Calculated properties

Q: What does PBEsol ΔSCF on r2SCAN+rVV10 geometries give for a surface Hf atom (bonded to 6 O; 1.5 Å below the adsorbate-free surface's top heavy atom) beside reacted Zr(NMe2)4 (turned into C8H26N4Zr (with H2 from the slab, on O)) on hydroxylated monoclinic HfO2 (001) facet with 7.6 μ-OH groups per nm² (adsorption density 0.95 nm⁻²) (remark: its lab check passed, but had no case like this; its calibration, in a metal, may not carry over; other products may be lower; less sure for a transition metal in a compound)?
A: The core-level Hf 4f7/2 binding energy (from the vacuum level of the adsorbate-free surface, calibrated to one measured line) is 20.69 eV.

Task: estimate the PBEsol ΔSCF on r2SCAN+rVV10 geometries result for a Hf atom (in Cl4Hf; bonded to 4 Cl, and to 2 S of the surface) of reacted HfCl4 (turned into Cl4H2HfS (with H2S from the slab, on S and Zn)) on zb-ZnS(110) with one H2S per outermost Zn, 1/3 dissociated into SH + H (adsorption density 0.82 nm⁻²) (remark: its lab check passed, but had no case like this; the surface is metastable, as it has a lower form; its calibration, in a metal, may not carry over; other products may be lower; less sure, as electrons probably drifted into a level that the hole pulls down; less sure for a transition metal in a compound).
Answer: core-level Hf 4f7/2 binding energy (from the vacuum level of the adsorbate-free surface, calibrated to one measured line) 21.68 eV

Q: What does r2SCAN ΔSCF on r2SCAN+rVV10 geometries give for a Hf atom (in C7H12HfNO; bonded to O, N and 5 C, and to 3 O of the surface) of the adsorbed product of the step O-Hf(C5H5)(NMe2)2* + H2O → O-Hf(C5H5)(NMe2)(OH)* + HNMe2 (earlier: HfCp(NMe2)3 binds at O-H and loses NMe2 as HNMe2) on hydroxylated h-La2O3(0001) with 10.0 OH nm⁻² (adsorption density 0.83 nm⁻²) (remark: its lab check passed, but had no case like this; one of several forms of this termination; the surface is metastable, as it has a lower form; its calibration, in a metal, may not carry over; the product may have lower forms; a little less sure, as it converged slowly; less sure for a transition metal in a compound)?
A: The core-level Hf 4f7/2 binding energy (from the vacuum level of the adsorbate-free surface, calibrated to one measured line) is 19.74 eV.